Computed values

r2SCAN with HSE06 band edges gives an antimony-for-tin substitution in Ti3Sn7O20 (space group Cmmm) (4l site at (0, 0.5, 0.1), under the defect's most favorable growth conditions) a formation energy with Fermi level in mid gap of -1.00 eV.
r2SCAN with HSE06 band edges gives a niobium-for-zirconium substitution in CaY2ZrO6 (space group R3) (defect formation energy minimized over growth conditions) a formation energy with Fermi level in mid gap of -0.65 eV.
r2SCAN with HSE06 band edges gives a missing oxygen atom in monoclinic AlNbO4 (4i, frac. coords. 0.14 0 0.03, growth conditions minimizing the defect's E_form) a formation energy with Fermi level in mid gap of -0.16 eV.
r2SCAN with HSE06 band edges gives Ba on Zr's site in Ba4Zr3O10 (space group I4/mmm) (site 4e at 0 0 0.14, in the growth that favours it most) (remark: further charges may be stable) a formation energy with Fermi level in mid gap of 2.74 eV.
r2SCAN with HSE06 band edges predicts that a nitrogen-for-oxygen substitution in ScAlCO (space group P6_3mc) (defect formation energy minimized over growth conditions) has a formation energy with Fermi level in mid gap of 0.90 eV.
r2SCAN with HSE06 band edges gives a sulfur-for-nitrogen substitution in Mg2NbN3 (space group C2/c) (4e site at (0, 0.1, 0.25), most favorable growth conditions for the defect) (remark: further charges may be stable) a formation energy with Fermi level in mid gap of 1.73 eV.
r2SCAN with HSE06 band edges gives F on O's site in ZnGa3ON3 (space group P1) (site 1a at 0.48 0.48 0.7, in equilibrium with the phases into which the crystal would decompose) a formation energy with Fermi level in mid gap of 0.30 eV.
r2SCAN with HSE06 band edges predicts that interstitial Bi in rhombohedral AgBiSe2 (space group R-3m) (in the growth that favours it most) (remark: further charges may be stable) has a formation energy with Fermi level in mid gap of 1.51 eV.
r2SCAN with HSE06 band edges gives a thulium-for-hafnium substitution in rutile HfO2 (space group P4_2/mnm) (defect formation energy minimized over growth conditions) a formation energy with Fermi level in mid gap of -0.15 eV.
r2SCAN with HSE06 band edges gives a hydrogen interstitial defect in Ba3SrZn2W2O12 (space group R3m) (defect formation energy minimized over growth conditions) (remark: further charges may be stable) a formation energy with Fermi level in mid gap of 0.49 eV.
r2SCAN with HSE06 band edges gives an iron-for-antimony substitution in PbSb2O6-type CaSb2O6 (space group P-31m) (defect formation energy minimized over growth conditions) (remark: further charges may be stable) a formation energy with Fermi level in mid gap of 1.53 eV.
r2SCAN with HSE06 band edges predicts that a manganese-for-hafnium substitution in BaHf2O5 (space group C2/m) (4i, frac. coords. 0.46 0 0.29, growth conditions minimizing the defect's E_form) (remark: further charges may be stable) has a formation energy with Fermi level in mid gap of 0.76 eV.